Within r²SCAN, BaGe<sub>2</sub>IrRh (space group No. 119) is found to have an enthalpy of formation of -0.8 eV per atom.

CaCuGe<sub>3</sub>Sr (space group No. 69) was studied in r²SCAN, where its enthalpy of formation equals -0.6 eV per atom.

Within r²SCAN, AmNa<sub>5</sub>NbP<sub>4</sub> (space group No. 9) is found to have an enthalpy of formation of -0.7 eV per atom.

Within r²SCAN+rVV10, K<sub>3</sub>Pm<sub>2</sub>Se<sub>6</sub>Y (space group No. 12) is found to have an enthalpy of formation of -2.0 eV per atom.

Within r²SCAN, HMg<sub>2</sub>P (space group No. 166) is found to have an enthalpy of formation of -0.5 eV per atom.

Within r²SCAN, CoSc<sub>3</sub> (space group No. 62) is found to have an enthalpy of formation of -0.1 eV per atom.

antiperovskite Sc3InC (space group Pm-3m) was studied in r²SCAN, where its enthalpy of formation equals -0.8 eV per atom.

Within r²SCAN, F<sub>6</sub>Fr<sub>2</sub>RbYb (space group No. 225) is found to have an enthalpy of formation of -3.4 eV per atom.

NbZn<sub>2</sub> (space group No. 227) was studied in r²SCAN, where its enthalpy of formation equals -0.2 eV per atom.

Within r²SCAN, Au<sub>15</sub>La<sub>2</sub>Sn<sub>2</sub> (space group No. 166) is found to have an enthalpy of formation of -0.3 eV per atom.

Br<sub>6</sub>InPa (space group No. 12) was studied in r²SCAN+rVV10, where its enthalpy of formation equals -1.4 eV per atom.

Within r²SCAN, Al<sub>4</sub>Sc<sub>3</sub> (space group No. 71) is found to have an enthalpy of formation of -0.5 eV per atom.

Within r²SCAN, Co<sub>5</sub>Ir<sub>3</sub> (space group No. 65) is found to have an enthalpy of formation of 0.1 eV per atom.

Au<sub>2</sub>Sn<sub>7</sub>Sr<sub>3</sub> (space group No. 10) was studied in r²SCAN, where its enthalpy of formation equals -0.5 eV per atom.

Within r²SCAN+U, Ba<sub>7</sub>CuF<sub>34</sub>Fe<sub>6</sub> (space group No. 12) is found to have an enthalpy of formation of -3.3 eV per atom.

Al<sub>3</sub>IrTi<sub>2</sub> (space group No. 194) was studied in r²SCAN, where its enthalpy of formation equals -0.7 eV per atom.

Within r²SCAN, AlCa<sub>2</sub>Mg<sub>3</sub> (space group No. 166) is found to have an enthalpy of formation of -0.2 eV per atom.

Within r²SCAN, Ti3Co2 (space group P4/mmm) is found to have an enthalpy of formation of -0.3 eV per atom.

Co<sub>2</sub>F<sub>3</sub>O (space group No. 12) was studied in r²SCAN+U, where its enthalpy of formation equals -2.0 eV per atom.

Within r²SCAN+U+rVV10, Cl<sub>5</sub>CuKMg (space group No. 15) is found to have an enthalpy of formation of -1.6 eV per atom.

As<sub>4</sub>NiPd<sub>3</sub>Ti<sub>3</sub> (space group No. 6) was studied in r²SCAN, where its enthalpy of formation equals -0.7 eV per atom.

Fe<sub>6</sub>Ga<sub>6</sub>Zr (space group No. 71) was studied in r²SCAN, where its enthalpy of formation equals -0.3 eV per atom.

AgS<sub>3</sub>ScSn (space group No. 63) was studied in r²SCAN, where its enthalpy of formation equals -1.1 eV per atom.

Br<sub>6</sub>NaTeTl (space group No. 163) was studied in r²SCAN+rVV10, where its enthalpy of formation equals -0.8 eV per atom.